Calculated properties

1. TiCoNiZn (F222): HSE06 ω_max(Γ) of the simulation cell 309.2 1/cm
2. FeRh3Ga2 (P4/mmm): PET-OMat-S (machine-learned potential) ω_max(Γ) of the simulation cell 248.5 1/cm
3. Cr5Mn (Cmmm): PBEsol (remark: doubtful: the cells may be in different spin or electronic states, so their differences needn't come from the stated change) ω_max(Γ) of the simulation cell 350.5 1/cm
4. In4Bi3Sb (P-43m): PBEsol ω_max(Γ) of the simulation cell 158.3 1/cm, enthalpy of mixing ΔH_mix from the F-43m end members InSb and InBi 3.444 meV/atom